{"formula": "Si(111) with one H on every top Si atom after H→I exchange of 5.2 per nm²", "case": "1.15 nm² supercell", "xc": "r2SCAN+rVV10", "remark": "from a provisional projection", "mean I-Si ICOHP (added I bonded to 1 Si) [eV]": -5.36, "mean I-Si bond order ICOBI (added I bonded to 1 Si)": 0.95}